Calculated properties

EAM (force field) gives TaW$_{2}$Mo (space group F$\bar{4}$3m, No. 216) a wavenumber of the lowest-lying optical phonon at the Brillouin zone centre (negative if imaginary) of 164.2 cm⁻¹.
PET-OMat-S (machine-learned potential) predicts that Rb$_{2}$Na$_{3}$Br$_{5}$ (space group C2/m, No. 12) has a wavenumber of the lowest-lying optical phonon at the Brillouin zone centre (negative if imaginary) of 37.17 cm⁻¹.
PBEsol predicts that MnFe$_{3}$Co (space group Imm2, No. 44) (remark: doubtful) has a wavenumber of the lowest-lying optical phonon at the Brillouin zone centre (negative if imaginary) of 145.5 cm⁻¹.
PET-OMAD-S (machine-learned potential) predicts that Sb$_{4}$Se$_{3}$Te$_{3}$ (space group Immm, No. 71) has a wavenumber of the lowest-lying optical phonon at the Brillouin zone centre (negative if imaginary) of -29.70 cm⁻¹.
PBEsol predicts that Fe5Pt4Pd (space group P4/mmm) has a wavenumber of the lowest-lying optical phonon at the Brillouin zone centre (negative if imaginary) of 47.18 cm⁻¹.
PBEsol gives Ta$_{3}$WC$_{3}$ (space group R3m, No. 160) a wavenumber of the lowest-lying optical phonon at the Brillouin zone centre (negative if imaginary) of 69.92 cm⁻¹.
PBEsol predicts that Sr$_{3}$AgIn (space group Cmcm, No. 63) has a wavenumber of the lowest-lying optical phonon at the Brillouin zone centre (negative if imaginary) of 33.43 cm⁻¹.
PET-MAD-S 1.6 (machine-learned potential) predicts that AgSn$_{4}$ (space group P4/nbm, No. 125) has a wavenumber of the lowest-lying optical phonon at the Brillouin zone centre (negative if imaginary) of 28.63 cm⁻¹.
PET-OMAD-S (machine-learned potential) gives In$_{4}$AlP$_{2}$As$_{3}$ (space group Cm, No. 8) a wavenumber of the lowest-lying optical phonon at the Brillouin zone centre (negative if imaginary) of 45.72 cm⁻¹.
PBEsol gives TiRh5 (space group Cmmm) a wavenumber of the lowest-lying optical phonon at the Brillouin zone centre (negative if imaginary) of 143.7 cm⁻¹.
PBEsol predicts that PdFeTe2 (space group P-3m1) has a wavenumber of the lowest-lying optical phonon at the Brillouin zone centre (negative if imaginary) of 75.30 cm⁻¹.
PBEsol predicts that YSc2Pd4In (space group R-3m) has a wavenumber of the lowest-lying optical phonon at the Brillouin zone centre (negative if imaginary) of 60.49 cm⁻¹.
PET-OMat-S+D3(BJ) (machine-learned potential) predicts that CsAlH2 (space group Cmcm) has a wavenumber of the lowest-lying optical phonon at the Brillouin zone centre (negative if imaginary) of 53.13 cm⁻¹.
PBEsol predicts that MgLaNi2Si2 (space group P-3m1) has a wavenumber of the lowest-lying optical phonon at the Brillouin zone centre (negative if imaginary) of 87.29 cm⁻¹.
PBEsol gives CsVCl$_{6}$ (space group F$\bar{4}$3m, No. 216) a wavenumber of the lowest-lying optical phonon at the Brillouin zone centre (negative if imaginary) of 37.28 cm⁻¹.
PBEsol gives MnAlSi (space group I4mm, No. 107) a wavenumber of the lowest-lying optical phonon at the Brillouin zone centre (negative if imaginary) of 304.1 cm⁻¹.
MACE-MPA-0 (machine-learned potential) gives Mg2Pd2In3 (space group C2/m) a wavenumber of the lowest-lying optical phonon at the Brillouin zone centre (negative if imaginary) of 38.06 cm⁻¹.
SevenNet-0 (machine-learned potential) predicts that YPdAuAg (space group I$\bar{4}$m2, No. 119) (remark: doubtful: it relaxed to a cell whose proportions differ from the given one's by over 8%) has a wavenumber of the lowest-lying optical phonon at the Brillouin zone centre (negative if imaginary) of 64.78 cm⁻¹.
PBEsol gives YTaN$_{2}$ (space group Pnma, No. 62) a wavenumber of the lowest-lying optical phonon at the Brillouin zone centre (negative if imaginary) of 104.2 cm⁻¹.
PBEsol predicts that Au$_{4}$In$_{2}$Sb (space group R$\bar{3}$m, No. 166) has a wavenumber of the lowest-lying optical phonon at the Brillouin zone centre (negative if imaginary) of 39.82 cm⁻¹.
PBEsol gives Ba$_{2}$Rh (space group P$\bar{3}$m1, No. 164) (remark: doubtful: two programs disagree under PBEsol) a wavenumber of the lowest-lying optical phonon at the Brillouin zone centre (negative if imaginary) of 63.65 cm⁻¹.
PBEsol predicts that TiTaB3 (space group Cmcm) has a wavenumber of the lowest-lying optical phonon at the Brillouin zone centre (negative if imaginary) of 146.6 cm⁻¹.
PBEsol gives Cr$_{2}$WMoN$_{4}$ (space group P$\bar{6}$m2, No. 187) a wavenumber of the lowest-lying optical phonon at the Brillouin zone centre (negative if imaginary) of 118.3 cm⁻¹.
r2SCAN gives Ag$_{2}$Te$_{2}$S (space group C2/m, No. 12) a wavenumber of the lowest-lying optical phonon at the Brillouin zone centre (negative if imaginary) of 28.43 cm⁻¹.